orthorhombic TaNb2 (Cmmm) by DFT-LDA => density of states within about 0.2 eV of the Fermi energy 1.488 states/eV per atom
Rh4AgCu (Amm2) by r²SCAN => density of states within about 0.2 eV of the Fermi energy 1.587 states/eV per atom, polycrystalline shear modulus in the Voigt-Reuss-Hill approximation 64.83 GPa, VRH Young's modulus 176.7 GPa, νH 0.362, longitudinal wave velocity of the polycrystalline aggregate 5.109 km/s, S-wave velocity of the polycrystalline material 2.373 km/s